Computed values

* pre-reaction complex of the gas-phase ligand exchange TaH3I2 + AlH3 → TaH4I + AlH2I, singlet: ωB97X-D3(BJ) Al–I distance (bond formed in the reaction) 4.03 Å, Mayer bond index of the Al-I bond that the reaction creates 0.00